DFT results

## Ir(MeCp)(cod) adsorbed on Ir(111) precovered with 0.6 (MeCp) per nm², 1.61 nm² cell, cod: 1,5-cyclooctadiene
rev-vdW-DF2 results
max. Ir-C bond length (adsorbate): 2.31 angstrom
length of the longest C-C bond within the adsorbed species: 1.54 angstrom